Crystal	Space group	Method	Volume [Å³/atom]
CuPt3Co4O8	R-3m	DFT (PBEsol)	10.0
ordered Ba0.5Sr0.5FeRhP2	No. 21	r2SCAN meta-GGA	18.3